Calculated properties

ScZr8, slab cut parallel to the (001) plane, ≈9 Å thick, Sc → Lu substitution at the outermost Sc sites
functional: GGA-PBEsol
work function: 3.9 eV